Calculated properties

Experimentally, SrTiO3 (Pm-3m) at ambient pressure has a band gap of 3.2 eV (bulk). At the GW (G₀W₀@PBE) level, cubic SrTiO3 (Pm-3m) (at 12 GPa) shows a calculated band gap of 3.40 eV.
At the HSE06@PBE level, Ge₄SSe₂Te (Pm, #6) shows a calculated band gap of 1.01 eV.
At the LDA level, FePdCo₂ (P4/mmm, #123) shows a calculated band gap of 0.00 eV.
Measurements on Al0.5In0.5N (alloy, wurtzite, P63mc) find an optical gap of 2.56 eV (film, sputtered on sapphire, degenerate n-type 10^20-10^21 cm-3, Burstein-Moss shifted). At the PBE0 level, AlInN2 (P3m1) shows a calculated band gap of 2.65 eV.
Experiment gives BN (phase not stated) a band gap of 5.9 eV (298 K). At the GW (G₀W₀@PBEsol) level, wurtzite BN shows a calculated band gap of 6.72 eV.
At the LAK level, Pb₂NbTiO₆ (P4mm, #99) shows a calculated band gap of 0.00 eV.
According to GFN1-xTB (tight binding), NbWS₃Se (P3m1, #156) (under biaxial strain of -1.5% in the (0001) plane) (remark: doubtful: it relaxed to a cell whose proportions differ from the given one's by over 8%) has a calculated band gap of 0.00 eV.
According to PBE0, ZnFe₂HfO₆ (R3, #146) (sheared by +2.25% between the [0001] and [11-20] axes) has a calculated band gap of 4.40 eV.
At the HSE06 level, Bi₂FeAlO₆ (R3, #146) (remark: not the ground state) shows a calculated band gap of 3.08 eV.
According to HSEsol, MgCuP (Pnma, #62) has a calculated band gap of 0.60 eV.
At the PBE+D3(BJ) level, VW₂NbS₈ (Pmm2, #25) (under biaxial strain of +0.8% in the (010) plane) shows a calculated band gap of 0.00 eV.
According to HSEsol, SmBCO (Ba₂SmCu₃O₇) has a calculated band gap of 0.00 eV.
At the GGA-PBEsol level, CoNi₃Ge₂Si₂ (Pm, #6) (under biaxial strain of +4.5% in the (001) plane) shows a calculated band gap of 0.00 eV.
In the lab, unstrained Tl3AsSe3 (R3m) shows a band gap of 1.3 eV. At the TPSS level, Tl₃AsSe₃ (R3m, #160) (in the unit cell of Tl₃AsS₃) shows a calculated band gap of 0.18 eV.
According to BLYP, Cs₂MnSnTe₄ (Fddd, #70) (+2.4% strain applied along the [010] axis) has a calculated band gap of 0.35 eV.
At the HSE06 level, CsK₃Cl₄ (Pm-3m, #221) (under biaxial strain of +0.8% in the (001) plane) shows a calculated band gap of 5.76 eV.